LiNbO3-type LiO$_{3}$Ta, Ti$_\text{Li}$ | r²SCAN with HSE06 band edges (remark: such peaks were too low in GaN; this method missed its lab check on levels) | vertical emission energy for radiative hole capture by the +2 state: 2.87 eV
Al$_{7}$BN$_{8}$ [Cm], Hf$_\text{Al}$, an ordered alloy, on the 4b site with 4 N neighbours at a mean 1.90 Å | r²SCAN with HSE06 band edges (remark: a lower state may be missing; such peaks were too low in GaN; this method missed its lab check on levels) | vertical emission energy for radiative hole capture by the 0 state: 2.66 eV
GaInO$_{4}$Zn [R3m], Pb$_\text{Zn}$ | r²SCAN with HSE06 band edges (remark: such peaks were too low in GaN) | vertical emission energy for radiative hole capture by the +1 state: 1.07 eV
YAG (Al$_{5}$O$_{12}$Y$_{3}$), Ti$_\text{i}$ | r²SCAN with HSE06 band edges (remark: a lower state may be missing; an unsure finite-size correction; such peaks were too low in GaN) | PL band maximum ħω_max for radiative capture of a CBM electron in charge state +4: 1.89 eV
rutile GeO2 [P42/mnm], interstitial F | r²SCAN with HSE06 band edges (remark: a lower state may be missing; such peaks were too low in GaN) | vertical emission energy for radiative hole capture by the -1 state: 0.73 eV
α-AlF3 [R-3c], interstitial W | r²SCAN with HSE06 band edges (remark: a lower state may be missing; an unsure finite-size correction; such peaks were too low in GaN) | PL band maximum ħω_max for radiative capture of a CBM electron in charge state +3: 3.41 eV
zinc-blende AlP [F$\bar{4}$3m], C$_\text{i}$ | r²SCAN with HSE06 band edges (remark: a lower state may be missing; such peaks were too low in GaN) | PL band maximum ħω_max for radiative capture of a CBM electron in charge state +1: 1.08 eV
α-quartz SiO2 [P3221], As on O's site | r²SCAN with HSE06 band edges (remark: such peaks were too low in GaN; this method missed its lab check on levels) | vertical emission energy for radiative hole capture by the -1 state: 4.26 eV
AlAs, Hf$_\text{Al}$ | r²SCAN with HSE06 band edges + a polaron self-interaction correction (remark: such peaks were too low in GaN; this method missed its lab check on levels) | vertical emission energy for radiative hole capture by the 0 state: 1.51 eV
Al$_{3}$N$_{4}$Y [Cm], Mo$_\text{Al}$, an ordered alloy, on the 2a site with 4 N neighbours at a mean 1.95 Å | r²SCAN with HSE06 band edges (remark: such peaks were too low in GaN) | vertical emission energy for radiative hole capture by the +1 state: 0.99 eV
TeZn, Ru$_\text{Zn}$ | r²SCAN+rVV10 with HSE06 band edges (remark: such peaks were too low in GaN) | PL band maximum ħω_max for radiative capture of a CBM electron in charge state 0: 1.01 eV
sinoite (N$_{2}$OSi$_{2}$), S$_\text{O}$ | r²SCAN with HSE06 band edges (remark: such peaks were too low in GaN) | vertical emission energy for radiative hole capture by the -2 state: 3.84 eV
rhombohedral BaO$_{3}$Ti, Ge$_\text{Ti}$ | r²SCAN with HSE06 band edges + a polaron self-interaction correction (remark: a charge may not be stable; such peaks were too low in GaN) | PL band maximum ħω_max for radiative capture of a CBM electron in charge state +1: 2.40 eV
tetragonal F$_{2}$Mg, B$_\text{Mg}$ | r²SCAN with HSE06 band edges (remark: such peaks were too low in GaN; this method missed its lab check on levels) | vertical emission energy for radiative hole capture by the 0 state: 3.92 eV
A-La$_{2}$O$_{3}$, Pd$_\text{La}$ | r²SCAN with HSE06 band edges (remark: such peaks were too low in GaN) | vertical emission energy for radiative hole capture by the -3 state: 2.06 eV
fluorite CaF$_{2}$, Ga$_\text{Ca}$ | r²SCAN with HSE06 band edges (remark: such peaks were too low in GaN; this method missed its lab check on levels) | vertical emission energy for radiative hole capture by the -1 state: 3.35 eV
ordered Ge$_{0.25}$Si$_{0.75}$ [P$\bar{4}$m2], Se$_\text{Ge}$, an ordered alloy | r²SCAN with HSE06 band edges (remark: such peaks were too low in GaN; this method missed its lab check on levels) | PL band maximum ħω_max for radiative capture of a CBM electron in charge state +2: 0.52 eV
ordered In$_{0.75}$Al$_{0.25}$As [P$\bar{4}$3m], Cu$_\text{Al}$, an ordered alloy | r²SCAN+rVV10 with HSE06 band edges (remark: such peaks were too low in GaN; this method missed its lab check on levels) | vertical emission energy for radiative hole capture by the -2 state: 0.61 eV
rhombohedral FOY, As$_\text{F}$ | r²SCAN with HSE06 band edges (remark: such peaks were too low in GaN) | vertical emission energy for radiative hole capture by the 0 state: 2.30 eV
α-As$_{2}$Te$_{3}$ [C2/m], Zn$_\text{i}$ | r²SCAN+rVV10 with HSE06 band edges (remark: a lower state may be missing; such peaks were too low in GaN; this method missed its lab check on levels) | PL band maximum ħω_max for radiative capture of a CBM electron in charge state +1: 0.29 eV
Cu2O [Pn-3m], Zn on Cu's site | r²SCAN with HSE06 band edges (remark: such peaks were too low in GaN; this method missed its lab check on levels) | vertical emission energy for radiative hole capture by the 0 state: 1.21 eV
bixbyite O$_{3}$Y$_{2}$, W$_\text{i}$ | r²SCAN with HSE06 band edges (remark: a lower state may be missing; an unsure finite-size correction; a charge may not be stable; such peaks were too low in GaN) | vertical emission energy for radiative hole capture by the +2 state: 2.27 eV
MgO, Zr$_\text{Mg}$ | r²SCAN with HSE06 band edges (remark: such peaks were too low in GaN) | vertical emission energy for radiative hole capture by the +1 state: 3.62 eV
O$_{6}$Pb$_{2}$TiZr [R3m], As$_\text{i}$ | r²SCAN with HSE06 band edges (remark: a lower state may be missing; an unsure finite-size correction; such peaks were too low in GaN) | vertical emission energy for radiative hole capture by the +4 state: 1.17 eV
3R-MoS$_{2}$ [R3m], N$_\text{i}$ | r²SCAN+rVV10 with HSE06 band edges (remark: a lower state may be missing; such peaks were too low in GaN) | PL band maximum ħω_max for radiative capture of a CBM electron in charge state 0: 0.74 eV
AsGa, Ni$_\text{Ga}$ | r²SCAN with HSE06 band edges (remark: such peaks were too low in GaN; this method missed its lab check on levels) | PL band maximum ħω_max for radiative capture of a CBM electron in charge state 0: 0.72 eV
cristobalite-like GeSe2 [I-42d], As on Ge's site | r²SCAN+rVV10 with HSE06 band edges (remark: a charge may not be stable; such peaks were too low in GaN; this method missed its lab check on levels) | PL band maximum ħω_max for radiative capture of a CBM electron in charge state 0: 0.78 eV
ZrO2 [Pca21], Ta on Zr's site | r²SCAN with HSE06 band edges (remark: such peaks were too low in GaN; this method missed its lab check on levels) | vertical emission energy for radiative hole capture by the 0 state: 3.89 eV
wurtzite CdSe [P6$_{3}$mc], C$_\text{Se}$ | r²SCAN+rVV10 with HSE06 band edges (remark: such peaks were too low in GaN) | PL band maximum ħω_max for radiative capture of a CBM electron in charge state 0: 0.47 eV
C [Fd-3m], F on C's site | r²SCAN with HSE06 band edges (remark: such peaks were too low in GaN) | vertical emission energy for radiative hole capture by the -1 state: 3.60 eV
2H-Se$_{2}$W [P6$_{3}$/mmc], Al$_\text{W}$ | r²SCAN+rVV10 with HSE06 band edges (remark: the carriers may be the host's own; such peaks were too low in GaN; this method missed its lab check on levels) | PL band maximum ħω_max for radiative capture of a CBM electron in charge state 0: 0.88 eV
rutile O$_{2}$Ti, Si$_\text{O}$ | r²SCAN with HSE06 band edges (remark: such peaks were too low in GaN) | vertical emission energy for radiative hole capture by the +3 state: 2.61 eV